Computed values

4-atom Ir cluster on CH3-covered Si(111) with full coverage of one CH3 on each top-layer Si atom, lowest form found, unreacted with the surface by DFT (PBEsol) (remark: the same calculation in r2SCAN+rVV10 missed its lab check; may include a change of the surface itself; an atom lies within the surface; includes the cost of raising sunken adatoms to the surface; rests on an intact structure that is metastable against reacting with the surface) -> energy gain per atom on clustering of isolated adatoms (positive if clustering is favourable) -2.32 eV, ΔE for detaching one adatom to infinite separation on the surface -0.64 eV
4-atom cluster of rhodium on an α-cristobalite SiO2(101) slab terminated with 4.9 single silanols nm⁻², lowest form found, unreacted with the surface by HSE06+D3(BJ)//r²SCAN+rVV10 (remark: the same calculation in r2SCAN+rVV10 missed its lab check; may include a change of the surface itself; the intact adatom is only metastable; rests on an intact structure that is metastable against reacting with the surface) -> energy gain per atom on clustering of isolated adatoms (positive if clustering is favourable) 1.25 eV
5-atom Ni cluster on β-Si3N4(10-10) with 4.5 NH2 and 4.5 NH per nm², lowest form found, unreacted with the surface by rev-vdW-DF2 (remark: the same calculation in r2SCAN+rVV10 missed its lab check; may include a change of the surface itself; an atom lies within the surface; rests on an intact structure that is metastable against reacting with the surface) -> energy gain per atom on clustering of isolated adatoms (positive if clustering is favourable) 1.17 eV, ΔE for detaching one adatom to infinite separation on the surface 1.92 eV